Within r2SCAN, the Nb-Co-Zn compound NbCoZn₂ (space group F-43m) is found to have a g(E_F) of 0.095 per eV per atom.

copper uranium selenide (Cu₂U₃Se₇) (space group P6₃) was studied in r2SCAN, where its d_NN(Cu–Se) equals 2.32 angstrom and its d_NN(U–Se) equals 2.79 angstrom.

Within r2SCAN, francium cadmium oxide (Fr₂Cd₂O₃) (space group C2/m) is found to have an energy above the convex hull of 2 meV per atom, a mass per unit volume of 7.55 g/cc and a ΔE_f with SOC of -1.188 eV per atom.

Within r2SCAN, the Cu-Ag-Zn compound CuAgZn₂ (space group P4/mmm) is found to have a C11 of 148 GPa, a C12 of 102 GPa, a C13 of 112 GPa, a C33 of 129 GPa, a C44 of 75.1 GPa and a C66 of 67.2 GPa.

Within r²SCAN+U+rVV10, Rb2VI5 (space group Cm) is found to have a magnetization M of 0.00 Bohr magnetons per atom.

YInSe3 (space group P3m1) was studied in r²SCAN+rVV10 shifted to the HSE06 gap, where its calculated onset–gap separation (E_onset − E_gap) equals 0.16 eV, its direct absorption edge (α = 10 μm⁻¹) equals 2.97 eV, its direct contribution to the absorption coefficient at 589 nm equals 3.0 per μm and its ideal solar cell efficiency for a 0.5 μm thick absorber with direct absorption only equals 26.9 %.

CuNi₂(PO₄)₂ (space group P-1) was studied in r²SCAN+U, where its magnetization M equals 0.00 Bohr magnetons per atom.

chromium palladium platinum phosphide (CrPd₄PtP) (space group P4/mmm) was studied in r2SCAN, where its occupation n_3p per P atom equals 3.4 and its mean energy of the filled phosphorus 3p states measured from the Fermi level equals -5.55 eV.

potassium calcium manganese chloride (KCaMnCl₆) (space group C2/c) was studied in r²SCAN+U+rVV10, where its energy above the convex hull equals 53 meV per atom and its mass per unit volume equals 2.27 g/cc.

Ca3Rh7B2 (space group R-3m) was studied in r2SCAN, where its C11 equals 243 GPa, its C12 equals 94.2 GPa, its C13 equals 94.2 GPa, its C33 equals 244 GPa, its C44 equals 38.0 GPa and its C14 equals 5.3 GPa.

Mg4In (space group I4/m) was studied in r2SCAN, where its C11 equals 70.2 GPa, its C12 equals 29.1 GPa, its C13 equals 28.5 GPa, its C33 equals 74.6 GPa, its C44 equals 23.1 GPa and its C66 equals 19.0 GPa.

Within r²SCAN+rVV10, C₇H₅ClO₂Os (space group P2₁/c) is found to have a mean atoms-in-molecules (AIM) charge on Os of 1.07 e, a mean atoms-in-molecules (AIM) charge on H of 0.14 e, a mean atoms-in-molecules (AIM) charge on C of 0.17 e, a mean atoms-in-molecules (AIM) charge on O of -1.20 e and a mean atoms-in-molecules (AIM) charge on Cl of -0.58 e.

Li5CeTe4 (space group Immm) was studied in r²SCAN+rVV10, where its d_NN(Li–Te) equals 2.77 angstrom and its d_NN(Ce–Te) equals 3.15 angstrom.

Within r2SCAN, TaMo3 (space group P4/nmm) is found to have an interband imaginary permittivity ε″ at 3 eV of 23 and an interband imaginary permittivity ε″ at 5 eV of 20.

the Cr-Ni-Rh compound CrNiRh₂ (space group I4/mmm) was studied in r2SCAN, where its unscreened intraband plasma energy equals 5.32 eV, its lowest-energy plasmon equals 9.15 eV, its LSPR quality factor −ε′/ε″ (λ = 633 nm) equals 0.56, its percentage of solar radiation absorbed by an opaque slab equals 27 %, its luminous transmittance T_lum for a 10 nm thin film equals 16 % and its ⟨ε_2^inter⟩ (800–2500 nm) equals 72.

Rb(O₂)F₂ (space group P-1) was studied in r²SCAN+rVV10, where its enthalpy of formation equals -1.21 eV per atom.